Computed values

[DFT-r2SCAN] Ge2HfPd7 (I4/mmm): ΔH_f = -0.64 eV/atom
[r2SCAN+rVV10] BaHgI4 (I41/amd): ΔH_f = -1.13 eV/atom
[r2SCAN+U] NbO6Sr2Ti (P4/mmm): ΔH_f = -3.33 eV/atom
[r2SCAN+rVV10] INdS (R-3m): ΔH_f = -2.09 eV/atom
[DFT-r2SCAN] Ru7Sb6Yb4 (Im-3m): ΔH_f = -0.57 eV/atom
[r2SCAN+U] O6Sc2TiV (R3): ΔH_f = -3.39 eV/atom
[DFT-r2SCAN] CoFeLaP2 (I-4m2): ΔH_f = -0.95 eV/atom
[r2SCAN+rVV10] C16H14N4 (P21/c): ΔH_f = 0.07 eV/atom
[DFT-r2SCAN] CeHfFe2H6 (R-3m): ΔH_f = -0.34 eV/atom
[r2SCAN+rVV10] BrCs4Sb (C2/c): ΔH_f = -1.01 eV/atom
[DFT-r2SCAN] Au4La3Zn7 (C2/m): ΔH_f = -0.58 eV/atom
[DFT-r2SCAN] Ge2Ir2Sr (I4/mmm): ΔH_f = -0.72 eV/atom
[r2SCAN+U+rVV10] AgCl6Cu2Rb2 (C2/m): ΔH_f = -1.25 eV/atom
[DFT-r2SCAN] Sr3Cu9Si2 (Immm): ΔH_f = -0.12 eV/atom
[DFT-r2SCAN] F22Nb2RaXe5 (Fmmm): ΔH_f = -2.10 eV/atom
[DFT-r2SCAN] C2Cr4GaP (P-6m2): ΔH_f = -0.16 eV/atom